Task: estimate the r2SCAN+rVV10 result for Bi2Sn3Te6 (R-3m, No. 166).
Answer: m_e* 0.26 m₀